DFT results

Crystal & Symmetry & Functional & Volume [Å³ per atom] \\
\hline
intermetallic Sr3InGaSn2 & Imm2 & MACE-MPA-0 (machine-learned potential) & 32.7 \\